Calculated properties

Compound  Space group  System  Functional  Result
GaSiTe3  P-31m  -  HSE06+D3  magnetic moment 0.00 Bohr magnetons per atom
cubic InRu4Zr3  Im-3m  spin-orbit: if heavy  isotropic Eliashberg theory in r2SCAN  r2SCAN superconducting transition temperature from isotropic Eliashberg theory including any spin-orbit correction 0.0 K
hexagonal Laves phase Be2W  -  -  Eliashberg theory (on r2SCAN's linear response, with PBEsol's spin-orbit correction)  Sommerfeld coefficient γ (r2SCAN, SOC-corrected where applicable) 4.21 mJ/(mol K²); Tc (anisotropic Eliashberg, r2SCAN, any SOC correction included) 2.2 K; r2SCAN e-ph coupling parameter λ (incl. SOC correction, if any) 0.49; r2SCAN superconducting transition temperature from isotropic Eliashberg theory including any spin-orbit correction 2.2 K; relative width of the superconducting gap distribution on the Fermi surface in r2SCAN, with any spin-orbit coupling correction 29 %; clean-limit λL (r2SCAN, SOC-corrected where applicable) 87 nm
orthorhombic CdMg2O3  Immm  -  r2SCAN+rVV10  conduction-band density of states effective mass 0.30 m_0; hole density-of-states effective mass 3.84 m_0; smallest principal value of the conduction-band effective mass tensor 0.29 m_0; electron effective mass in the heaviest direction 0.32 m_0; splitting between the spin-up and spin-down conduction band minima 0.00 eV; closest approach in energy of the top valence band to the next lower band around the VBM 0.57 eV